Simulation summary

Within r²SCAN, the (023) surface of orthorhombic strontium thiogallate (SrGa2S4) in Cccm, No. 66 (terminated by half a plane of Ga2S2 over S, from the bulk band edges) is found to have an electron affinity of 3.2 eV.
Within HSE06, the (010) surface of monoclinic zirconium selenite (Zr(SeO3)2) in P2_1/c, No. 14 (terminated by O over O, from the bulk band edges) is found to have an electron affinity of 2.4 eV.